rutile TiO2, (111) film strained 25% of the way to the lattice of SnO2, space group C2, the ideal rutile cell's axes a ≤ b, single domain at 0 K and fixed strain; r²SCAN+rVV10 with PBEsol's Born charges and ε∞ (remark: this method missed its lab check; its symmetry isn't settled; undoped rutile TiO2 comes out much too soft); mean static permittivity 395; static permittivity normal to the film 295; static permittivity along a 276; static permittivity along b 276; static permittivity along c 630
perovskite-type SrTiO3/CaTiO3 superlattice with (001) interfaces, 1 and 1 cation planes in turn, stress-free, space group Pmc21, pseudocubic axes a ≤ b, single domain at 0 K and fixed strain; DFT-PBEsol (remark: the same calculation in r2SCAN+rVV10 missed its lab check; a very soft mode makes the permittivity uncertain normal to the layers; the cell is polar, so this may be a frozen ferroelectric's response; omits the quantum motion that keeps real SrTiO3 non-polar); mean static permittivity 240; static permittivity normal to the layers 483; static permittivity along a 118; static permittivity along b 118; static permittivity along c 483
rutile TiO2, monodomain C2 phase at 0 K, epitaxially strained in the (100) plane to match MoO2, ideal rutile parent axes, fixed-strain conditions; DFT (LDA) (remark: the same calculation in r2SCAN+rVV10 missed its lab check; one mode may be slightly unstable; undoped rutile TiO2 comes out much too soft); mean static permittivity 146; static permittivity normal to the film 91.8; static permittivity along a 91.8; static permittivity along b 164; static permittivity along c 181
tetragonal (P42/nmc) HfO2 with uncompensated vacancies on 3.12% of the O sites, clamped to the polar phase's (001) plane at -2% biaxial strain, in its own lowest orientation, Hf32O62 cell; DFT (r2SCAN) (remark: the same calculation in r2SCAN+rVV10 missed its lab check; the tetragonal cell is distorted, and is tetragonal only on average; functionals disagree widely); mean static permittivity (at fixed strain) 32.1; static permittivity normal to the film (at fixed strain, with its fourfold axis along the film's normal) 18.3; lowest principal static permittivity (at fixed strain) 18.2; middle principal static permittivity (at fixed strain) 35.2; highest principal static permittivity (at fixed strain) 42.7
tetragonal (P42/nmc) ZrO2 with La on 3.12% of the cation sites, Gd on 3.12% of the cation sites and compensating vacancies on 1.56% of the O sites, stress-free, one quasi-random Zr30LaGdO63 cell; DFT-PBEsol (remark: the same calculation in r2SCAN+rVV10 missed its lab check); mean static permittivity (at fixed strain) 50.3; lowest principal static permittivity (at fixed strain) 22.7; middle principal static permittivity (at fixed strain) 56.4; highest principal static permittivity (at fixed strain) 71.7
ZrO2:Zn (3.12 cat%) in the monoclinic P21/c phase with compensating V_O on 1.56% of sites, relaxed lattice parameters and positions (zero stress), one Zr31ZnO63 SQS, no configurational averaging; DFT (r2SCAN); mean static permittivity (at fixed strain) 20.0; lowest principal static permittivity (at fixed strain) 16.7; middle principal static permittivity (at fixed strain) 20.9; highest principal static permittivity (at fixed strain) 22.3
6.25 cat.% La + 6.25 cat.% Al co-doped tetragonal Hf0.5Zr0.5O2 (P42/nmc) with compensating O vacancies on 3.12% of O sites, relaxed lattice parameters and positions (zero stress), one Hf14Zr14La2Al2O62 SQS, no configurational averaging; DFT-PBEsol (remark: the same calculation in r2SCAN+rVV10 missed its lab check; the tetragonal cell is distorted, and is tetragonal only on average); mean static permittivity (at fixed strain) 32.3; lowest principal static permittivity (at fixed strain) 24.7; middle principal static permittivity (at fixed strain) 33.8; highest principal static permittivity (at fixed strain) 38.5
rutile TiO2 with 2 Al for Ti and 1 O vacancy in 8 formula units, lowest arrangement found, (001) film clamped to the lattice of RuO2, space group Cm, the ideal rutile cell's axes a ≤ b, single domain at 0 K and fixed strain; DFT (LDA) (remark: the same calculation in r2SCAN+rVV10 missed its lab check; undoped rutile TiO2 comes out much too soft); mean static permittivity 43.9; static permittivity normal to the film 63.3; static permittivity along a 34.1; static permittivity along b 34.1; static permittivity along c 63.3
polar orthorhombic (Pca21) HfO2 with Fe on 6.25% of the cation sites and compensating vacancies on 1.56% of the O sites, stress-free, one quasi-random Hf30Fe2O63 cell; r²SCAN+rVV10; mean static permittivity (at fixed strain) 22.0; static permittivity along the long axis a (at fixed strain) 19.1; static permittivity along b (at fixed strain) 23.1; static permittivity along the polar axis c (at fixed strain) 23.9
polar orthorhombic (Pca21) HfO2 with Si on 6.25% of the cation sites, (001) layer biaxially strained by +1%, one Hf30Si2O64 quasirandom cell, no configurational averaging; DFT-PBEsol (remark: not checked against measurements; the polar phase is strongly distorted); mean static permittivity (at fixed strain) 25.5; static permittivity normal to the film (at fixed strain) 27.1; mean optical permittivity 5.01; static permittivity along the long axis a (at fixed strain) 19.9; static permittivity along b (at fixed strain) 29.4; static permittivity along the polar axis c (at fixed strain) 27.1
polar orthorhombic (Pca2_1) ZrO2, Sc on 6.25% of cation sites, compensating O vacancies on 1.56% of O sites, uncompensated O vacancies on 3.12% of O sites, relaxed lattice parameters and positions (zero stress), one Zr30Sc2O61 SQS, no configurational averaging; hybrid DFT (HSE06) (remark: not checked against measurements); mean static permittivity (at fixed strain) 25.2; mean optical permittivity 4.98; static permittivity along the long axis a (at fixed strain) 21.0; static permittivity along b (at fixed strain) 25.9; static permittivity along the polar axis c (at fixed strain) 28.7
rutile TiO2, (110) film at -2% biaxial strain, space group Imma, the ideal rutile cell's axes a ≤ b, single domain at 0 K and fixed strain; DFT-PBEsol (remark: the same calculation in r2SCAN+rVV10 missed its lab check; undoped rutile TiO2 comes out much too soft); mean static permittivity 110; static permittivity normal to the film 102; static permittivity along a 83.3; static permittivity along b 83.3; static permittivity along c 163
polar orthorhombic (Pca21) Hf0.5Zr0.5O2 with Ge on 6.25% of the cation sites, (001) layer biaxially strained by 0%, one Hf15Zr15Ge2O64 quasirandom cell, no configurational averaging; DFT-PBEsol (remark: not checked against measurements); mean static permittivity (at fixed strain) 25.4; static permittivity normal to the film (at fixed strain) 27.4; mean optical permittivity 5.29; static permittivity along the long axis a (at fixed strain) 20.6; static permittivity along b (at fixed strain) 28.1; static permittivity along the polar axis c (at fixed strain) 27.4
P42/nmc ZrO2 containing 3.12 cation% Ge and non-compensating O vacancies on 3.12% of the O sublattice, relaxed lattice parameters and positions (zero stress), one Zr31GeO62 SQS, no configurational averaging; DFT (r2SCAN) (remark: the same calculation in r2SCAN+rVV10 missed its lab check); mean static permittivity (at fixed strain) 49.1; lowest principal static permittivity (at fixed strain) 20.0; middle principal static permittivity (at fixed strain) 61.3; highest principal static permittivity (at fixed strain) 65.9
cation-anion co-doped m-Hf0.5Zr0.5O2 (P21/c), Gd on 6.25% of cation sites, F on 3.12% of anion sites, relaxed lattice parameters and positions (zero stress), one Hf15Zr15Gd2O62F2 SQS, no configurational averaging; hybrid DFT (HSE06); mean static permittivity (at fixed strain) 18.0; lowest principal static permittivity (at fixed strain) 15.5; middle principal static permittivity (at fixed strain) 18.5; highest principal static permittivity (at fixed strain) 20.1
monoclinic ZrO2 (P21/c), epitaxially strained to the (011) plane of the polar phase at +2% biaxial strain, in its own lowest-energy orientation; r²SCAN+rVV10 (remark: not checked against measurements); mean static permittivity (at fixed strain) 22.4; static permittivity normal to the film (at fixed strain, with its long axis at about 45° to the film's normal, its twofold axis in the film's plane and the normal within its obtuse angle) 24.0; mean optical permittivity 5.11; lowest principal static permittivity (at fixed strain) 20.4; middle principal static permittivity (at fixed strain) 22.7; highest principal static permittivity (at fixed strain) 24.1